DFT results

Formula; Symmetry; System; Method; Remark; Result
4H-SiC; P63mc; interstitial W, 4H polytype, neutral, 1e20 defects/cm³; PBEsol (partly with r²SCAN force constants) + T-matrix and Boltzmann transport; "the same calculation in r2SCAN missed its lab check; from a small supercell, whose images affect the defect strongly; the force constants are rough"; "κ_lat perpendicular to c at 300 K 97.3 W m-1 K-1; c-axis lattice thermal conductivity κ_L at 300 K 94.0 W m-1 K-1"
Si; -; N(i) defect, q = +1, no scattering by free electrons or holes; HSE06 (partly with r²SCAN force constants) + T-matrix and Boltzmann transport; "the same calculation in r2SCAN missed its lab check on dopants that give free carriers; from a small supercell, whose images affect the defect strongly"; "lattice thermal conductivity at 300 K for a defect concentration of 1 × 10¹⁷ cm⁻³ 173 W m-1 K-1; κ_lat(300 K) at a defect concentration of 1×10¹⁸ cm⁻³ 169 W m-1 K-1; κ_ph (T = 300 K, n_def = 1 × 10¹⁹ cm⁻³) 142 W m-1 K-1; κ_L at 300 K with 1 × 10²⁰ defects/cm³ 78.6 W m-1 K-1"